Simulation summary

At the DFT-HSE06 level, the (100) facet of SrCaAg (I4mm) (9.5 Å film) shows a mean density of states in a window of roughly ±0.2 eV centred on EF of 0.640 states/eV per atom.

At the DFT-HSE06 level, Ca4Pd2Au (R-3m) shows a mean density of states in a window of roughly ±0.2 eV centred on EF of 0.367 states/eV per atom.

According to r²SCAN+SOC, the (100) surface of BaZnInGa2 (Imm2) (11.3 Å film) (remark: doubtful) has a mean density of states in a window of roughly ±0.2 eV centred on EF of 0.417 states/eV per atom.

At the DFT-PBEsol level, the (110) facet of V8Co (I4/mmm) (6.2 Å film) shows a mean density of states in a window of roughly ±0.2 eV centred on EF of 1.456 states/eV per atom.

At the WC level, the (010) facet of Au2GaTe3 (Cc) (13.1 Å film) shows a mean density of states in a window of roughly ±0.2 eV centred on EF of 0.526 states/eV per atom.

At the DFT-HSE06 level, the (101) facet of Ti2TaNi2Al5 (P4/mbm) (7.1 Å film) shows a mean density of states in a window of roughly ±0.2 eV centred on EF of 0.486 states/eV per atom.

According to DFT-HSE06, the (100) facet of MoAl (P4/nmm) (9.6 Å film) has a mean density of states in a window of roughly ±0.2 eV centred on EF of 0.491 states/eV per atom.

At the vdW-DF-cx level, the (10-10) facet of Ti3Ir2NiGa3 (P-62m) (6.1 Å film) shows a mean density of states in a window of roughly ±0.2 eV centred on EF of 1.072 states/eV per atom.

According to DFT-PBEsol, the (110) facet of Ru2Rh2NiAl5 (P4mm) (8.4 Å film) has a mean density of states in a window of roughly ±0.2 eV centred on EF of 0.535 states/eV per atom.

According to DFT-PBEsol, the (110) facet of Ti3Nb2Ru5 (P2/m) (5.6 Å film) has a mean density of states in a window of roughly ±0.2 eV centred on EF of 0.852 states/eV per atom.

According to HSE12s, a (001)-oriented slab of Mg2Pd2Ga3 (about 12 Å thick (on the ordered crystal's own axes), with Zn for the outermost Ga) (remark: doubtful) has a mean density of states in a window of roughly ±0.2 eV centred on EF of 0.278 states/eV per atom.

According to DFT-PBEsol, Co2Si3 (P-3m1) has a mean density of states in a window of roughly ±0.2 eV centred on EF of 0.307 states/eV per atom.

At the DFT-HSE06 level, the (001) surface of Sc3Se (Cmcm) (8.5 Å film) shows a mean density of states in a window of roughly ±0.2 eV centred on EF of 0.729 states/eV per atom.

According to rev-vdW-DF2, a (100)-oriented slab of BaCoNiP2 (about 8 Å thick) (remark: doubtful) has a mean density of states in a window of roughly ±0.2 eV centred on EF of 0.618 states/eV per atom.

According to WC, the (100) facet of IrSn4 (P4/nbm) (12.7 Å film) (remark: doubtful) has a mean density of states in a window of roughly ±0.2 eV centred on EF of 0.553 states/eV per atom.

At the DFT-PBEsol level, the (010) facet of Hf2TiMoN2 (Amm2) (14.9 Å film) shows a mean density of states in a window of roughly ±0.2 eV centred on EF of 0.677 states/eV per atom.

According to DFT-PBEsol, the (110) facet of iron tetranitride (FeN4) (P-1) (5.3 Å film) has a mean density of states in a window of roughly ±0.2 eV centred on EF of 0.415 states/eV per atom, a largest atomic spin magnetic moment of 0.000 μ_B and a spin polarisation near the Fermi level of -53.94 %.

According to WC, the (100) facet of Ga6Sn (P4/nbm) (8.6 Å film) (remark: doubtful) has a mean density of states in a window of roughly ±0.2 eV centred on EF of 0.392 states/eV per atom.

At the MS1 level, the (10-10) surface of AgCrTe2 (R-3m) (4.5 Å film) shows a mean density of states in a window of roughly ±0.2 eV centred on EF of 0.338 states/eV per atom, a spin polarisation near the Fermi level of 67.70 % and a largest atomic spin magnetic moment of 4.044 μ_B.

According to WC, the (010) facet of PdCo3SiGe3 (Cm) (7.1 Å film) has a mean density of states in a window of roughly ±0.2 eV centred on EF of 0.701 states/eV per atom.

Measurements on Rb2CrCl4 (I4/mmm) find an ordered moment of 3.8 μB (K2NiF4 type, for Cr, 4.3 K, neutron scattering). According to PBEsol+SOC, dirubidium tetrachlorochromate (Rb2CrCl4) (I4/mmm) has a mean density of states in a window of roughly ±0.2 eV centred on EF of 0.130 states/eV per atom, a largest atomic spin magnetic moment of 3.638 μ_B and a largest orbital moment magnitude on any atom of 0.017 μ_B.

At the N12 level, a nanosheet of TaSn3S4Se4 (Pm) (2 layers) (remark: doubtful) shows a mean density of states in a window of roughly ±0.2 eV centred on EF of 0.238 states/eV per atom.

At the DFT-PBEsol level, a (010) film of La3RuSn (about 7 Å thick (on the ordered crystal's own axes)) shows a mean density of states in a window of roughly ±0.2 eV centred on EF of 0.857 states/eV per atom.

At the DFT-r2SCAN level, the (100) facet of VRh8 (I4/mmm) (8.0 Å film) shows a mean density of states in a window of roughly ±0.2 eV centred on EF of 1.134 states/eV per atom.